{"formula": "Ta5W4Al", "sg": "P4/mmm", "xc": "r²SCAN", "D(E) averaged from about 0.2 eV below to about 0.2 eV above EF [states/eV per atom]": 0.537}